First-principles data

| Crystal | Space group | Theory | Mean atomic volume [Å3/atom] |
|---|---|---|---|
| Sc4C2SI | R-3m | DFT-r2SCAN | 17.1 |
| NiAu2Ga4Ge2 | P-3m1 | DFT-PBEsol | 17.6 |
| Sc5ZrN4 | F222 | r2SCAN+rVV10 | 14.0 |
| KMnSe2 | I-42d | DFT-r2SCAN | 28.0 |